Q: What does LAK give for cubic GaAl₃N₄ (gallium aluminum nitride) (P-43m, No. 215) ((001) in-plane biaxial strain of +0.75%)?
A: The strain-induced change in total energy is 1.072 meV per atom and the mean biaxial stress (tension positive) is 2.219 GPa.

Q: What does rVV10 give for rhombohedral WTiS₂Se₂ (R3m, No. 160)?
A: The second-order elastic constant C44 is 9.27 GPa and the νH is 0.276.